Simulation summary

r2SCAN + SOC gives Al1 In1 Se3 (Cmc2<sub>1</sub>) a hole-band spin splitting of 75 meV, a conduction-band spin splitting of 0.00 meV and a conduction-band spin-splitting coefficient α of 0.11 eV Å.
r2SCAN + SOC predicts that Br11 Na1 (P-1) has a hole-band spin splitting of 0.00 meV, a spin-splitting parameter α of the valence band of 0.00 eV Å, a conduction-band spin splitting of 0.00 meV and a conduction-band spin-splitting coefficient α of 0.00 eV Å.
r2SCAN + SOC predicts that C<sub>6</sub>H<sub>8</sub>N<sub>2</sub>O<sub>3</sub>S (P2<sub>1</sub>/c) has a hole-band spin splitting of 0.00 meV, a spin-splitting parameter α of the valence band of 0.00 eV Å, a conduction-band spin splitting of 0.00 meV and a conduction-band spin-splitting coefficient α of 0.00 eV Å.
r2SCAN + SOC predicts that Li2 N2 Zr1 (P-3m1) has a hole-band spin splitting of 0.00 meV, a spin-splitting parameter α of the valence band of 0.00 eV Å, a conduction-band spin splitting of 0.00 meV and a conduction-band spin-splitting coefficient α of 0.00 eV Å.